First-principles data

Formula & Space group & System & Functional & Remark & Result \\
\hline
bare W(110) & - & reaction Hf(NMe2)4 → C8H23HfN4* + H* (by C-H scission; Hf(NMe2)4 = tetrakis(dimethylamido)hafnium) at a full inhibitor layer of HCOOH (bound by HCOOH → CHO2* + ½ H2; 7.4 per nm²), less one molecule per cell,, 1.48 nm² cell, gas at 10 Pa & transition-state theory on r2SCAN+rVV10 & not checked against measurements; with estimated vibrations & activation energy for reaction out of the adsorbed state from the Arrhenius equation at 250 °C 0.87 eV; log10 of the frequency factor for reaction of the adsorbed molecule in s⁻¹ at 250 °C 8.5; decadic logarithm of the rate coefficient in s⁻¹ for reaction out of the adsorbed state at 250 °C 0.2; log10 of the rate constant of the reverse reaction in s⁻¹ at 250 °C 10.4; base-10 logarithm of the reactive sticking coefficient, 250 °C -10.9 \\
hafnium monosilicide (111) surface & Pnma & outer planes as cut: Si/Hf/Si/Si at depths of 0.0/0.1/0.8/1.2 Å, axes: 6.9 × 3.8 × 5.2 Å & RPBE//rev-vdW-DF2 & not checked against measurements & surface energy σ (at mid-range chemical potentials) 1.99 J/m^2 \\
diamond cubic Si & Fd-3m & interstitial C next to interstitial O, charge +1, spin 1/2, about Cs symmetry, nucleus: Si with 4 Si at 2.33 to 2.36 Å, 5.15 Å from the atom with the most spin, mean of 2 alike & DD-PBE0 on HSE06 geometries & sensitive to the k-mesh; the isotropic part lacks core polarization & A$_{iso}$(²⁹Si) -12.1 MHz; anisotropic ²⁹Si hyperfine constant b (A∥ = a + 2b) -2.03 MHz \\
beta-silicon nitride & P6$_{3}$/m & Sb replacing N (Sb$_{N}$), on the N site with 3 Si neighbours at a mean 1.74 Å, net spin 1 μB at charge -3 and 0 μB at charge -4 & r²SCAN & it has rearranged away from the named sites; one charge is never the lowest (negative U); an unsure charge correction; such values missed their lab check & full width at half maximum of the emission band at 0 K for hole capture at charge -4 0.45 eV \\
isolated neutral Br–W atom pair & - & lowest electronic state found, spin-unrestricted & scalar-relativistic PBE0 & unlike r2SCAN's & difference between the numbers of majority- and minority-spin electrons at 1.5 Å 3; difference between the numbers of majority- and minority-spin electrons at 1.8 Å 3 \\
Mo adatom on Ta(100) & - & - & GGA-PBEsol & the same calculation in r2SCAN+rVV10 missed its lab check on metal adatoms & adatom adsorption energy, E$_{ads}$ = E(slab+atom) − E(slab) − E(atom) -6.859 eV \\
P21/c monoclinic HfO$_{2}$ with 6.25% Y and 3.12% Si cation-site substitution and 1.56% compensating O-site vacancies & - & stress-free, one quasi-random Hf29Y2SiO63 cell & r2SCAN+rVV10 & - & lattice angle β 99.3 °; crystal volume per cation-sublattice site 34.67 Å3 \\
Hf$_{0.75}$Zr$_{0.25}$O$_{2}$:Ga (Pca2₁, 6.25% cation-site substitution, 1.56% of O sites vacant for charge balance) & - & stress-free, one quasi-random Hf23Zr7Ga2O63 cell & r²SCAN & not checked against measurements & polycrystalline bulk modulus in the Hill approximation 198 GPa; modulus of rigidity (Hill average) 97 GPa \\
a-SiO$_{2}$ (4.1 OH/nm²) after the reaction O-H* + Ru(tmm)(CO)$_{3}$ → O-Ru(CO)$_{3}$(tmm·H)* & - & reaction Ru(CO)3(tmm·H)* + H2 → RuH(CO)3(tmm·H)* + H* (with that H on an atom that held the fragment), 1.45 nm² cell & r2SCAN+rVV10 & a product has no bond to the surface, and might desorb; one patch of a glass that a learned potential made; other bonds change too; the slab has a lower form & H–O bond length of the newly formed bond in the product 0.98 Å; Ru–H bond length of the newly formed bond in the product 1.65 Å \\
Ta$_{5}$Ge$_{3}$ (tantalum germanide) & I4/mcm & r2SCAN structure & LAK & - & (ρ₀λ)_a, constant mean free path 33.1 ×10⁻¹⁶ Ω m²; c-axis ρ₀λ figure of merit in the constant-mean-free-path approximation 23.7 ×10⁻¹⁶ Ω m²; ρλ product (constant mean free path, from the direction-averaged conductivity) 29.3 ×10⁻¹⁶ Ω m² \\
gas-phase DEA reaction TaOI$_{2}$ + e⁻ → TaOI + I⁻ & - & - & ωB97M-V//ωB97X-D3(BJ) & not checked against measurements; a ground state's spin is unsure & 0 K thermochemical limit for the reaction 0.78 eV \\
clean copper (111) surface & - & HfCl4 adsorbed on a full inhibitor layer of HCOOH (bound by HCOOH → CHO2* + ½ H2; 6.7 per nm²), 1.48 nm² cell, gas at 10 Pa & transition-state theory on optB88-vdW//r2SCAN+rVV10 & not checked against measurements; the inhibitors move aside, over an unknown barrier; with estimated vibrations & log10 θ$_{eq}$ of the intact molecule at 250 °C, neglecting reactions 0.0 \\
gaseous MoO2(NEtMe) & - & name: (ethylmethylamido)dioxomolybdenum & binary-encounter-Bethe (BEB) theory on Hartree-Fock orbitals with an ωB97M-V threshold & not checked against measurements; Hartree-Fock's electronic state may differ from DFT's & Maxwellian electron-impact ionization rate coefficient at T$_{e}$ = 2 eV 2.8e-16 m³/s; Maxwellian electron-impact ionization rate coefficient at T$_{e}$ = 3 eV 2.3e-15 m³/s; Maxwellian electron-impact ionization rate coefficient at T$_{e}$ = 5 eV 1.6e-14 m³/s; Maxwellian electron-impact ionization rate coefficient at T$_{e}$ = 10 eV 9.5e-14 m³/s \\
clean molybdenum (110) surface & - & reaction EtSH → SEt* + H* (by S-H scission; EtSH = ethanethiol), 1.12 nm² cell & optB88-vdW//r2SCAN+rVV10 & r2SCAN+rVV10 missed its lab check on barriers & E$_{a}$ from the adsorbed state 0.18 eV; ΔE$_{TS}$ (vs. separated reactants) -1.51 eV \\
breaking of the silicon-silicon bond in SiH(SiH$_{3}$)$_{2}$-SiH$_{3}$ (a molecular model of silicon) by HF under aqueous conditions & - & 3 further explicit waters, etchant at 1 mol/L, direct path with no adduct & DLPNO-CCSD(T)/CBS//B3LYP-D4 plus ωB97M-V/SMD solvation & this method missed its lab check; the change with temperature is unreliable & decadic logarithm of the Eyring–Polanyi rate per bond in s⁻¹ at 80 °C with etchant at 1 mol dm⁻³ -8.4 \\
platinum dialuminide & Fm-3m & oxygen trapped by the aluminum vacancy, O next to 3 Al, one Pt atom moved from its own site to a site of Al, including the vacancy's formation, O taken from H2O with release of H2, removed Al referred to the pure element & PBEsol on rescaled r2SCAN geometries & not checked against measurements & energy of solution ΔE$_{sol}$ (ZPE not included) 2.43 eV; solution energy including r2SCAN zero-point energy 2.20 eV \\